Computed values

Ag15Hg(AsO4)(SO4)3Te4 (R3) | DFT (r2SCAN) | formation enthalpy: -0.7 eV/atom
Au7Hg (I4/mmm) | revTPSS | formation enthalpy: 0.0 eV/atom
Mn2Co11Pt7 (011) surface (P-1) | DFT (r2SCAN) | surface energy σ: 2.0 J/m²
Sc6As5Te (C2/m) | DFT (r2SCAN) | formation enthalpy: -1.6 eV/atom
BaMg(PO4)F (P21/c) | DFT (r2SCAN) | mass density: 3.79 g/cm^3 | energy above the lowest-energy combination of other phases: 61 meV atom⁻¹ | atomization energy per atom: 5.57 eV/atom
Bi2Sn5O13 (P-1) | the study of doping limits (r²SCAN+rVV10, against HSE06's band edges) | p-type Fermi level limit above Ev: 0.88 eV
CsY4SnS4 (R-3m) | DFT (r2SCAN) | G: 26 GPa | E: 67 GPa
GaSn2Bi (I-42d), face: (0 0 1) | r²SCAN+rVV10 | mean surface energy of the equilibrium morphology: 0.59 J/m² | Wulff shape flatness: 1.03 | elongation of the equilibrium crystal shape: 1 | sphericity (Wulff construction): 0.93 | formation energy at a particle size of 5 nm: 0.210 eV/atom | {001} Wulff area fraction: 10 %
YAlI6 (P-1) | r²SCAN+rVV10 | volume per atom: 41 Å³ per atom
Pd6GaSb (P4/mmm) | DFT (r2SCAN) | bulk modulus K: 171 GPa
Sc3Ni7B2 (01-12) surface (R-3m), NSP calculation | DFT (r2SCAN) | surface energy σ: 2.2 J/m²
Cu2SbTe2 (Pnma) | DFT (r2SCAN) | formation enthalpy: -0.1 eV/atom
KBaCaYTe4 (P2/m), neutral Vac_Te center | r²SCAN+rVV10 | change in net spin moment caused by a single vacancy: 0.96 μB
Bi2Hf25Zr13Ge12O104 (I-4) | DFT (r2SCAN) | formation enthalpy: -3.2 eV/atom
AuTi4N3 (P63/mmc) | DFT (r2SCAN) | mass density: 7.85 g/cm^3 | energy above the lowest-energy combination of other phases: 23 meV atom⁻¹ | atomization energy per atom: 6.15 eV/atom | density of states at the Fermi level: 0.34 per eV per atom
Ba3FeSi2O8 (C2/m) | hybrid DFT (HSE06) | theoretical minimum vertical gap between the valence and conduction bands: 4.24 eV
TaMoS4 (Pmma) | DFT (r2SCAN) | volume per atom: 20 Å³ per atom
HP3-SiS2 | r²SCAN+rVV10 | G: 23 GPa | E: 56 GPa
YNi6Ge6 (P6/mmm) | DFT (r2SCAN) | G: 65 GPa | E: 172 GPa
Zn11Mn6Fe6O32 (R-3m) | r²SCAN+U | bulk modulus K: 172 GPa
Ba5Cu2Cr2O7Te2 (112) surface (I4/mmm), on: cation | DFT (r2SCAN) | energy change upon CO adsorption on a metal or metalloid ion: -1.17 eV
Sr8Cu4(AsO4)7(CO3)F (Pm) | r²SCAN+U | G: 21 GPa | E: 56 GPa
LiMgScTe3 (P-31m) | hybrid DFT (HSE06) | theoretical minimum vertical gap between the valence and conduction bands: 1.73 eV
anorpiment (As2S3) | r²SCAN+rVV10 | mass density: 3.31 g/cm^3 | energy above the lowest-energy combination of other phases: 6 meV atom⁻¹ | atomization energy per atom: 3.24 eV/atom [observed: As2S3 (monoclinic, P21/c): density 3.43 g/cm³; As2S3 (phase not stated): cohesive energy 3.32 eV per atom (heats of formation)]
CoPS (P213) | r²SCAN+rVV10 | magnetic moment: 0.0 Bohr magnetons per atom
BiTeS (C2/m) | r²SCAN+rVV10 | theoretical bandgap energy: 0.0 eV
Na2WO4 (Fd-3m) | the Bethe-Salpeter equation (on r²SCAN's bands) | BSE-calculated electron–hole binding energy of the lowest-lying spin-singlet exciton: 2.964 eV | first bright exciton energy above S1: 285 meV | offset above S1 of the lowest singlet exciton that is not optically dark: 285 meV | total oscillator strength of the lowest bright exciton: 1.30 per nm³ | first bright exciton's oscillator strength in its most strongly absorbed polarisation: 1.3 per nm³ | singlet–triplet exchange splitting of the lowest exciton: 522.1 meV
MgV2F12 (R-3) | r²SCAN+U+rVV10 | mass density: 3.28 g/cm^3 | energy above the lowest-energy combination of other phases: -24 meV atom⁻¹
AgTaTeO6 (P312), (0001) surface | DFT (r2SCAN) | surface energy σ: 0.3 J/m²
rock-salt ScS (Fm-3m) | DFT (r2SCAN) | bulk modulus K: 107 GPa
Ti2ZnSb3 (C2/m) | DFT (r2SCAN) | volume per atom: 22 Å³ per atom
cubic BAs | r²SCAN+rVV10 | magnetic moment: 0.0 Bohr magnetons per atom